Computed values

cubic NO2 (Im-3, cubic), at 3 GPa
functional: HSE06+D3
lowest zone-centre optic mode frequency (negative when imaginary): 76.89 cm-1

CrAu5 (P2/m)
functional: MACE-MPA-0 (machine-learned potential)
remark: not the ground state
ΔEf: 0.0 eV/atom

InAl2As3 (Imm2), -3.6% biaxial strain in the (001) plane
functional: GFN1-xTB (tight binding)
energy difference ΔE with respect to the unstrained lattice: 12.93 meV atom⁻¹
mean in-plane normal stress in the tension-positive convention: -2.684 GPa

Sn2Pb3Si3 (R3m)
functional: DFT-LDA
remark: doubtful: it includes the strain energy of another functional's geometry
ΔEf: 0.3 eV/atom